{"compound": "reaction Ru(PhEt)(chd)(g) + 10 H2(g) → Ru(s) + C6H6(g) + 8 CH4(g)", "system": "PhEt: ethylbenzene, chd: 1,3-cyclohexadiene", "method": "ωB97M-V with measured sublimation enthalpies", "remark": "this method missed its lab check", "reaction enthalpy at 298 K [eV]": -8.20}
{"compound": "reaction Rh(cod)Cp(g) + 1/9 (CH3)3CNH2(g) → Rh(s) + 5/6 cod(g) + 7/6 CpH(g) + 5/18 CH3CCH(g) + 1/9 HCN(g)", "system": "cod: 1,5-cyclooctadiene", "method": "CCSD(T) with measured sublimation enthalpies", "reaction enthalpy at 298 K [eV]": 1.24}
{"compound": "overall reaction TiI4(g) + (4/3) Si3H8(g) = TiSi2(s) + 2 SiI2(g) + (16/3) H2(g)", "method": "ωB97M-V with measured sublimation enthalpies and rev-vdW-DF2's formation energy of the solid", "remark": "this method missed its lab check", "reaction enthalpy at 298 K [eV]": 0.94}
{"compound": "the reaction Mo(PhEt)2(g) + 22 CH3CH2OH(g) → Mo(s) + 22 CH3CHO(g) + 16 CH4(g)", "system": "PhEt: ethylbenzene", "method": "CCSD(T) with measured sublimation enthalpies", "reaction enthalpy at 298 K [eV]": 1.60}